DFT results

We ran PBEsol on HSE06 geometries on interstitial F next to interstitial H in α-quartz SiO2 in P3221 (charge +1, spin 1/2, about C1 symmetry, nucleus: O with 2 Si at 1.60 to 1.63 Å, 2.45 Å from the atom with the most spin) (remark: HSE06, which gave the structure, may spread the hole too far) and found that its ¹⁷O isotropic hyperfine coupling constant is -0.58 MHz, its ¹⁷O dipolar hyperfine coupling T (A∥ = a_iso + 2T) is -15.4 MHz, its ¹⁷O quadrupolar coupling constant CQ is -4.55 MHz and its N↑ − N↓ in the atom's Voronoi cell is 0.092 electrons. When Ni on Hf's site in monoclinic HfO2 in P21/c (charge -2, spin 1, about C1 symmetry, nucleus: O with 3 Hf at 2.08 to 2.20 Å and 1 Ni at 2.30 Å, 2.3 Å from the atom with the most spin) is calculated with DD-PBE0 on HSE06 geometries, the ¹⁷O isotropic hyperfine coupling constant is -9.90 MHz, the ¹⁷O dipolar hyperfine coupling T (A∥ = a_iso + 2T) is -2.89 MHz, the ¹⁷O quadrupolar coupling constant CQ is 0.42 MHz and the N↑ − N↓ in the atom's Voronoi cell is 0.025 electrons.